Calculated properties

CoAlVO4 (Imma) by DFT-r2SCAN -> largest atom-resolved magnetic moment 2.42 Bohr magnetons, net magnetization 0.17 T
Mg4Fe3O7 (R-3m, rhombohedral) by r2SCAN+rVV10 (remark: the magnetic order is undecided) -> largest atom-resolved magnetic moment 3.51 Bohr magnetons, net magnetization 1.06 T, Fermi-level spin polarization magnitude 100 %, energy gain of the FM state over the most stable alternative spin configuration 0.0 meV per magnetic atom